We ran r2SCAN on the 193Ir Mössbauer spectrum of LaIrZn2 (R3m) and found that its quadrupole splitting (Ir) is 3.96 mm/s, its field gradient Vzz (Ir) is 25.7 ×10²¹ V/m² and its field gradient's asymmetry (Ir) is 0.00.
We ran r2SCAN on the 193Ir Mössbauer spectrum of Y2IrO6 (P42/mnm) and found that its quadrupole splitting (Ir) is -0.74 mm/s and its field gradient Vzz (Ir) is -4.76 ×10²¹ V/m².